Simulation summary

formula & space group & system & method & remark & result & expt. \\
\hline
Si₇P₈ & C2/m, no. 12 & temperature: 300 & DFT-HSE06 & - & c-axis κl at room temperature obtained by solving the BTE at the HSE06 level 25.42 W m⁻¹ K⁻¹ & - \\
hexagonal tungsten carbide & - & wavelength: 633, thickness: 10 & DFT-PBEsol & - & b* -5; chroma C* 5; flat-surface solar absorptance 55 %; daylight transmittance at a film thickness of 10 nm 25 %; energy width of the hyperbolic regime 0.00 eV; absolute reflectance anisotropy between polarizations at 633 nm 5 points & - \\
Y₂ZrNb₂B₁₀ & P6mm, no. 183 & (10-13) slab & DFT-r2SCAN & - & surface energy 2.99 J m-2 & - \\
Ca₇(CN₂)₃F₈ & R-3m, no. 166 & - & r2SCANh & - & net spin moment 0.00 μB per atom & - \\
cubic indium germanate & - & (331) slab & DFT-r2SCAN & may be polar & surface energy 1.52 J m-2 & - \\
Co2Ti9N2I5 & P-4m2 & - & DFT-r2SCAN & - & formation energy per atom -0.85 eV atom⁻¹ & - \\
strontium molybdate & P2₁/c, no. 14 & - & Boltzmann equation in r2SCAN+U & - & off-diagonal share of the phonon thermal conductivity at room temperature (Hubbard-corrected r2SCAN) 46 %; ratio of κph along the most conductive direction to that along the least conductive (300 K, Boltzmann equation, r²SCAN+U) 1.12; minimum over directions of the lattice thermal conductivity κl at room temperature from Boltzmann transport using r2SCAN with a Hubbard U correction 0.94 W m⁻¹ K⁻¹; mean fractional phonon linewidth ⟨Γ/ω⟩ at room temperature from r²SCAN+U 6.8 %; directionally averaged κL at room temperature (BTE, r2SCAN+U) 1.01 W m⁻¹ K⁻¹ & SrMoO4 (scheelite, I41/a): thermal conductivity = 0.04 W/(cm K) (single crystal, along a) \\
TaMn2 & Fd-3m & - & r2SCAN, for the best-conducting or the mean polarisation & above a zero of ε1 at 0.54 eV that is too damped to count & energy ħω_pl of the lowest plasma resonance (highest-conductivity or mean polarisation) 21.15 eV & - \\
SrIr₂O₄ & Pnma, no. 62 & (100) slab & DFT-r2SCAN & - & surface energy 1.25 J m-2 & - \\
Hf₂BAs & P6₃/mmc, no. 194 & spin-orbit: if heavy & the Boltzmann equation for a metal (on r2SCAN's electron-phonon coupling, with PBEsol's spin-orbit correction) & - & phonon contribution to the electrical resistivity at room temperature at the r2SCAN level, with any spin-orbit coupling (SOC) correction included 20.51 μΩ cm; electrical resistivity due to phonon scattering at room temperature in the direction of highest conductivity (r²SCAN plus any spin-orbit coupling correction) 18.61 μΩ cm; maximum-to-minimum directional resistivity ratio from r2SCAN with any spin-orbit coupling correction 1.38; electronic mean free path ℓ at room temperature from r²SCAN, with any spin–orbit coupling correction included 10.7 nm; Drude relaxation time at room temperature 15.8 fs; electrical resistivity of a square nanowire 8 nm wide at room temperature (r2SCAN, with any SOC correction) 35.6 μΩ cm & - \\
CoBe₅ & F-43m, no. 216 & - & OFR2 & - & formation energy per atom -0.17 eV atom⁻¹ & - \\
Zr₅CoSb₃ & P6₃/mcm, no. 193 & - & DFT-PBEsol & - & density ρ 8.11 g cm⁻³; energy above the convex hull of competing phases 5 meV/atom; density of states at the Fermi level 0.87 per eV per atom & - \\
Lu4Ti3O12 & P1 & temperature: 300 & Boltzmann equation in the hybrid HSE06 & - & κl,avg (HSE06, T = 300 K) 4.41 W m⁻¹ K⁻¹; phonon thermal conductivity κph in the direction where it is lowest, from the Boltzmann equation with HSE06 at room temperature 3.75 W m⁻¹ K⁻¹; κL anisotropy (max/min) at room temperature from the HSE06 phonon BTE 1.32; mode-averaged phonon linewidth normalized by frequency at room temperature with the HSE06 hybrid functional 2.7 %; off-diagonal share of the lattice thermal conductivity at room temperature in an HSE06 BTE calculation 13.19 % & - \\
Cu₃Ti₂Ta₂O₁₂ & Pn-3, no. 201 & - & r2SCAN+U & - & compression modulus 234 GPa & - \\
Nb₄Sn & Cmmm, no. 65 & - & DFT-r2SCAN & - & density ρ 8.68 g cm⁻³; energy above the convex hull of competing phases 58 meV/atom; cohesive energy (E_coh) 5.89 eV atom⁻¹; density of states at the Fermi level 0.93 per eV per atom & - \\
AgAlGe₂P₄ & I-42m, no. 121 & temperature: 300 & Boltzmann equation in PET-MAD, on a structure that the potential relaxed and DFT didn't & - & mean LTC at room temperature (phonon Boltzmann equation, machine-learned force field) 11.38 W m⁻¹ K⁻¹; κL along the highest-κL direction (BTE, MLIP, 300 K) 12.21 W m⁻¹ K⁻¹; lowest directional lattice thermal conductivity at room temperature from the Boltzmann transport equation with a machine-learning interatomic potential 9.72 W m⁻¹ K⁻¹; max-to-min anisotropy ratio of the phonon thermal conductivity at room temperature from BTE calculations with a machine-learned force field 1.26; isotropic average of κl at room temperature in the absence of isotopic disorder (MLFF-based Boltzmann transport calculation) 11.65 W m⁻¹ K⁻¹; average phonon linewidth as a percentage of frequency at room temperature from a BTE calculation with a machine learning potential (MLP) 0.93 % & - \\